Simulation summary

1. C₁₀H₈N₂O₂S (P1̄): hybrid DFT (HSE06) calculated Eg^dir 3.70 eV, bandgap calculated with spin–orbit coupling (SOC) 3.66 eV